Simulation summary

TASK run on Ga8Al3 [C2/m] finished: density of states within about 0.4 eV of the Fermi energy = 0.346 states/eV per atom
HISS run on tetragonal N5 Nb4 [I4/m] finished: density of states within about 0.4 eV of the Fermi energy = 0.142 states/eV per atom
HSE run on cubic Ag7 Cu1 [Fm-3m], Co_Cu, substituted fraction x = 1/4 finished: density of states within about 0.4 eV of the Fermi energy = 0.231 states/eV per atom, spin polarization around the Fermi energy = -2.19 %, cell spin magnetic moment = 2.053 μ_B, maximum local spin moment = 2.055 μ_B
SCAN+rVV10 run on Ta5Se4 [I4/m] finished: density of states within about 0.4 eV of the Fermi energy = 0.479 states/eV per atom